First-principles data

BEEF-vdW predicts that monoclinic Y2Ga3ScN6 (space group C2) (remark: doubtful: it includes the strain energy of another functional's geometry) has an energy of mixing from Y5ScN6 and Ga5ScN6 in the C2/m structure of 79.07 meV/atom.